Ga2O3 (amorphous), reaction Ga-O + HCl → Ga-Cl + H-O of one molecule with one Ga-O bond, at one 1.84 Å bond picked for a low transition state, with the attacked Ga bonded to 4 O, and the leaving O to 3 Ga at angles of 94° and 118° to the bond, in the product | r2SCAN+rVV10 (remark: a learned potential made the glass; other bonds change too; the molecule splits at another bond first; the attacked bond doesn't fully break) | Bader charge of the attacked Ga 1.94 e | Bader charge of the leaving O -1.32 e | Bader charge of the molecule's Cl -0.68 e | Bader charge of the transferred H 0.68 e